At the r²SCAN+rVV10 with HSE06 band edges level, RbSmS2 (0001) [R-3m]/TaVO5 (010) [Pnma] (remark: 4f levels left out) shows a VBO (RbSmS2 − TaVO5) of 3.17 eV and a CBO (RbSmS2 − TaVO5) of 2.77 eV.

According to r²SCAN+rVV10, CoPt (001) [P4/mmm] with a TaN (100) [Fm-3m] overlayer has a work of separation of 3.53 J m⁻², a shortest nearest-neighbour distance across the interface of 2.60 Å and a contact potential difference V_CPD of -1.37 eV.

According to DFT-r2SCAN, RuGa in contact with InGaP2 (001) has an areal energy density of the interface of 0.42 J m⁻².

According to DFT-r2SCAN, Lu3Ga deposited on Al2O3 (remark: a learned potential made the glass) has an electrode work function (WF) after interface cleavage of 3.064 eV and a W_sep (unrelaxed) of 3.716 J m⁻².

According to DFT-r2SCAN, Al-doped MoSi2(110)/Si(111) interface (Al on Si site) (0.49×10¹⁴ cm⁻²) (remark: the contact is strongly strained; an idealized interface; this method failed its lab check) has an E(impurity at interface) − E(impurity in bulk Si) of -1.03 eV and an impurity segregation energy (interface minus bulk MoSi2) of -0.15 eV.

At the r²SCAN+rVV10 level, TlI (001) [Cmcm] with an Al (110) [Fm-3m] overlayer shows a shortest nearest-neighbour distance across the interface of 2.83 Å and an interfacial dipole of 0.17 eV.

According to r²SCAN+rVV10 with HSE06 band edges, TiN (001) on a GaN (11−20) (wurtzite type) substrate has an electron barrier height of 0.79 eV. When TiN on GaN is measured, the Schottky barrier for electrons is 0.61 eV.

According to r²SCAN+rVV10, BaZnF4 (110) [Cmc21] with a Sb2Te (0001) [P-3m1] overlayer has a shortest nearest-neighbour distance across the interface of 2.86 Å and an interfacial dipole of -0.36 eV.

At the r²SCAN+rVV10 level, Sr3SiO5 (101) [P4/ncc] with a CdSe (10-10) [P63mc] overlayer shows a work of separation of 0.89 J m⁻², a shortest nearest-neighbour distance across the interface of 2.11 Å and an interfacial dipole of 1.72 eV.

At the r²SCAN with HSE06 band edges level, Pd3Pb on InAlAs2(001) (remark: this method failed its lab check) shows an electron barrier height of 0.61 eV and a hole barrier height of 0.75 eV.

At the r²SCAN with hybrid band edges level, the Ti0.9Al0.1O1.95/Ga2AsSb interface (remark: a learned potential made the glass; this method failed its lab check) shows an electron tunneling barrier of 1.006 eV and a hole tunneling barrier of 3.342 eV.

At the DFT-r2SCAN level, Ag in contact with α-Ga2O3 (0001) shows an areal energy density of the interface of 1.44 J m⁻².

At the r²SCAN with HSE06 band edges level, PdIn in contact with F-terminated diamond (110) (remark: this method failed its lab check) shows an electron barrier height of 0.73 eV and a hole barrier height of 4.57 eV.

According to r²SCAN+rVV10, single-layer ZrNCl contacted by TiTe2 has a W_ad (unrelaxed) of 0.219 J m⁻², a height of the monolayer above the substrate surface of 3.574 Å, a WF of the contact of 4.987 eV and a sheet-induced vacuum level shift of -0.098 eV.

According to DFT-r2SCAN, OsO2 in contact with diamond (001) has an areal energy density of the interface of 2.48 J m⁻².

At the r²SCAN+rVV10 with HSE06 band edges level, F-43m CuBr(110) on P-4m2 AlInP2(100) [zincblende (110)], fit 3 (remark: this method missed its lab check) shows a VBO (CuBr − AlInP2) of -0.51 eV and a CBO (CuBr − AlInP2) of -0.51 eV.